Calculated properties

Crystal  Symmetry  Case  Method  Electronic DOS in a window of about ±0.2 eV centered on the Fermi energy [states/eV per atom]
Mg2Pd4AuBi(11-20) surface  R-3m  6.8 Å thick layer  HSE12s  0.484